ordered Hf₀.₂Ti₀.₈N (space group I4/m), neutral V_N (next to 1 Hf and 5 Ti), 30-atom supercell, referenced to the pure elements by MACE-MPA-0 (machine-learned potential) -> defect formation enthalpy ΔHf 2.7 eV
Ir₂PtCuAl₄ (space group Pm), neutral Cu_Pt, 32-atom supercell, referenced to the pure elements by PBE -> defect formation enthalpy ΔHf 1.1 eV